Calculated properties

formula, space group, case, theory, remark, lattice thermal conductivity (LTC) at T = 200 K [W/m-K], lattice thermal conductivity (LTC) at T = 400 K [W/m-K], lattice thermal conductivity (LTC) at T = 600 K [W/m-K]
3C-SiC, F-43m, "Bi on C's site, charge +1, no free-carrier scattering, 1e20 defects/cm³", r2SCAN + T-matrix and Boltzmann transport, this method missed its lab check on dopants that give free carriers; the defect's scattering is probably a little low, 176, 129, 101
wurtzite gallium nitride, "P6_3mc, no. 186", "B_{i} center, charge state +3, free-carrier scattering neglected, defect concentration 1 × 10²⁰ cm⁻³, directionally averaged", PBEsol (partly with r2SCAN force constants) + T-matrix and Boltzmann transport, "the same calculation in r2SCAN missed its lab check on dopants that give free carriers; the defect's scattering is probably a little low; from a small supercell, whose images affect the defect strongly; rough, as an atom is too loosely held to be harmonic; the force constants are rough", 55.3, 39.6, 32.2
ZnInGaO4 (indium gallium zinc oxide), "R3m, no. 160", "Nb_{Ga} center, ordered approximant, 1e20 defects/cc, each with charge +2, excl. free-carrier scattering, directional avg.", PBEsol (partly with r2SCAN force constants) + T-matrix and Boltzmann transport, "the same calculation in r2SCAN missed its lab check on dopants that give free carriers; the defect's scattering is probably a little low; the real, disordered material conducts heat much less well", 34.3, 14.9, 9.48
alpha-alumina, -, "N_{O} center, charge state -1, free-carrier scattering neglected, defect concentration 1 × 10²⁰ cm⁻³, directionally averaged", r2SCAN + T-matrix and Boltzmann transport, this method missed its lab check on dopants that give free carriers; the defect's scattering is probably a little low, 73.2, 26.3, 16.7
rutile tin dioxide, "P4_2/mnm, no. 136", "H_{O} center, charge state +1, free-carrier scattering neglected, defect concentration 1 × 10²⁰ cm⁻³, directionally averaged", HSE06 (partly with r2SCAN force constants) + T-matrix and Boltzmann transport, the same calculation in r2SCAN missed its lab check on dopants that give free carriers; the defect's scattering is probably a little low, 44.2, 24.1, 16.6
diamond cubic Si, Fd-3m, "Zn on Si's site, charge -2, no free-carrier scattering, 1e20 defects/cm³", PBEsol (partly with r2SCAN force constants) + T-matrix and Boltzmann transport, the same calculation in r2SCAN missed its lab check on dopants that give free carriers, 114, 56.8, 38.6
3C-gallium phosphide, -, "Ti_{Ga} center, q = +1, defect density 1×10²⁰ cm⁻³, without phonon-carrier scattering", r2SCAN + T-matrix and Boltzmann transport, this method missed its lab check on dopants that give free carriers; the defect's scattering is probably a little low, 70.4, 39.4, 27.8
diamond (carbon), -, "Al_{C} center, q = -1, defect density 1×10²⁰ cm⁻³, without phonon-carrier scattering", r2SCAN + T-matrix and Boltzmann transport, this method missed its lab check on dopants that give free carriers, 1650, 583, 457
BN (boron nitride), "F-43m, no. 216", "Si_{i} center, 1 × 10²⁰ neutral defects per cubic centimeter", PBEsol (partly with r2SCAN force constants) + T-matrix and Boltzmann transport, "the same calculation in r2SCAN missed its lab check; from a small supercell, whose images affect the defect strongly", 319, 214, 193
zinc-blende GeSi, F-43m, "interstitial Na, ordered model, charge +1, no free-carrier scattering, 1e20 defects/cm³", HSE06 (partly with r2SCAN force constants) + T-matrix and Boltzmann transport, "the same calculation in r2SCAN missed its lab check on dopants that give free carriers; the real, disordered material conducts heat much less well", 130, 68.9, 48.1
zinc blende indium phosphide, -, "Au_{In} center, q = -2, defect density 1×10²⁰ cm⁻³, without phonon-carrier scattering", PBEsol (partly with r2SCAN force constants) + T-matrix and Boltzmann transport, the same calculation in r2SCAN missed its lab check on dopants that give free carriers; the defect's scattering is probably a little low, 26.8, 15.2, 10.4
wurtzite AlN, P63mc, "Bi on Al's site, neutral, 1e20 defects/cm³, averaged over directions", PBEsol (partly with r2SCAN force constants) + T-matrix and Boltzmann transport, the same calculation in r2SCAN missed its lab check, 104, 76.8, 59.3
β-gallium oxide, "C2/m, no. 12", "Ni_{Ga} center, octahedral Ga site, charge -1, 2 unpaired electrons, no free-carrier scattering, 1e20 defects/cm³, averaged over directions", PBEsol (partly with r2SCAN force constants) + T-matrix and Boltzmann transport, the same calculation in r2SCAN missed its lab check on dopants that give free carriers; the defect's scattering is probably a little low; leaves out scattering by the defect's spin or reorientation, 27.2, 11.9, 7.71
zinc blende aluminum arsenide, -, "S_{As} center, q = +1, defect density 1×10²⁰ cm⁻³, without phonon-carrier scattering", r2SCAN + T-matrix and Boltzmann transport, this method missed its lab check on dopants that give free carriers; the defect's scattering is probably a little low, 90.0, 47.0, 31.2
cubic boron phosphide, -, "W_{B} center, q = -1, defect density 1×10²⁰ cm⁻³, without phonon-carrier scattering", PBEsol (partly with r2SCAN force constants) + T-matrix and Boltzmann transport, "the same calculation in r2SCAN missed its lab check on dopants that give free carriers; from a small supercell, whose images affect the defect strongly", 148, 91.4, 70.8
B1 magnesium oxide, -, "P_{Mg} center, q = +1, defect density 1×10²⁰ cm⁻³, without phonon-carrier scattering", PBEsol (partly with r2SCAN force constants) + T-matrix and Boltzmann transport, the same calculation in r2SCAN missed its lab check on dopants that give free carriers; the defect's scattering is probably a little low, 61.1, 31.3, 20.8
wurtzite BeO, P63mc, "C on Be's site, charge +2, no free-carrier scattering, 1e20 defects/cm³, averaged over directions", r2SCAN + T-matrix and Boltzmann transport, this method missed its lab check on dopants that give free carriers; the defect's scattering is probably a little low, 316, 131, 90.5
zinc blende gallium arsenide, "F-43m, no. 216", "vanadium replacing Ga, neutral defect with 2 unpaired electrons, concentration 1 × 10²⁰ cm⁻³", HSE06 (partly with r2SCAN force constants) + T-matrix and Boltzmann transport, "the same calculation in r2SCAN missed its lab check; leaves out scattering by the defect's spin or reorientation; from a small supercell, whose images affect the defect strongly", 52.6, 27.3, 18.1
beta-silicon nitride, -, "Fe_{Si} center, defect conc. 1E20/cm3, q = -1, 5 unpaired e⁻, directional avg., excl. free-carrier scattering", PBEsol (partly with r2SCAN force constants) + T-matrix and Boltzmann transport, the same calculation in r2SCAN missed its lab check on dopants that give free carriers; the defect's scattering is probably a little low; leaves out scattering by the defect's spin or reorientation; this method makes the pure crystal's conductivity far too high, 112, 61.1, 43.2
zincite (zinc oxide), -, "Ni_{Zn} center, defect conc. 1E20/cm3, q = +1, 3 unpaired e⁻, directional avg., excl. free-carrier scattering", HSE06 (partly with r2SCAN force constants) + T-matrix and Boltzmann transport, the same calculation in r2SCAN missed its lab check on dopants that give free carriers; the defect's scattering is probably a little low; leaves out scattering by the defect's spin or reorientation, 82.7, 34.7, 21.1
rutile GeO2, P42/mnm, "N on O's site, charge -1, no free-carrier scattering, 1e20 defects/cm³, averaged over directions", r2SCAN + T-matrix and Boltzmann transport, this method missed its lab check on dopants that give free carriers; the defect's scattering is probably a little low, 89.4, 35.9, 22.5
bixbyite indium oxide, -, "C_{O} center, 1×10²⁰ cm⁻³ defects in the +4 charge state, C displaced on relaxation into an interstitial–vacancy-like pair, without phonon–carrier scattering", r2SCAN + T-matrix and Boltzmann transport, "this method missed its lab check on dopants that give free carriers; the defect's scattering is probably a little low; the change in the bonds probably reaches beyond the atoms calculated; rough, as an atom is too loosely held to be harmonic", 12.2, 6.87, 5.04
zinc blende aluminum phosphide, "F-43m, no. 216", "Ti_{Al} center, q = +1, defect density 1×10²⁰ cm⁻³, without phonon-carrier scattering", HSE06 (partly with r2SCAN force constants) + T-matrix and Boltzmann transport, the same calculation in r2SCAN missed its lab check on dopants that give free carriers; the defect's scattering is probably a little low, 86.4, 46.4, 32.2